DFT results

LiTlTiF6 in P312, +3% biaxial strain in the (0001) plane, other dimensions held by hybrid DFT (HSE06) -> mean distance to the nearest neighbour 2.017 Å, shortest distance from Tl to its first shell of neighbours 2.895 Å, longest distance from Tl to its first shell of neighbours 2.895 Å
ZrWN2 in P-6, (0001)-plane biaxial strain: -3%, cell clamped out of plane by DFT (r2SCAN) -> mean distance to the nearest neighbour 2.065 Å, shortest distance from W to its first shell of neighbours 1.972 Å, longest distance from W to its first shell of neighbours 2.117 Å
1T-TiS2 in P-3m1, +1.5% shear strain between [1-100] and [11-20] by r2SCAN+D3(BJ) -> mean distance to the nearest neighbour 2.409 Å, shortest distance from S to its first shell of neighbours 2.409 Å, longest distance from S to its first shell of neighbours 2.423 Å
CuScSeTe in R3m, uniaxial ε_[11-20] = -4.5%, ε⊥ = 0 by DFT (r2SCAN) -> mean distance to the nearest neighbour 2.527 Å, shortest distance from Se to its first shell of neighbours 2.494 Å, longest distance from Se to its first shell of neighbours 2.614 Å
ScNi4Li in F-43m, at the lattice parameters of ScNi4Cu by DFT (PBEsol) -> mean distance to the nearest neighbour 2.471 Å, mean distance from the Li site to its 16 nearest neighbours 2.775 Å
CrTi2HfN4 in Cmmm, uniaxial ε_[010] = +1%, ε⊥ = 0 by DFT (PBEsol) -> mean distance to the nearest neighbour 2.107 Å, shortest distance from Ti to its first shell of neighbours 2.125 Å, longest distance from Ti to its first shell of neighbours 2.142 Å
In5N2As2Sb in R3m, uniaxial ε_[0001] = +2%, ε⊥ = 0 by DFT (r2SCAN) -> mean distance to the nearest neighbour 2.394 Å, shortest distance from Sb to its first shell of neighbours 2.773 Å, longest distance from Sb to its first shell of neighbours 2.887 Å
Pt4Cd3Al in I4/mmm, at the lattice parameters of Pt4Zn3Al by DFT (r2SCAN) -> mean distance to the nearest neighbour 2.635 Å, mean distance from the Cd site to its 12 nearest neighbours 2.742 Å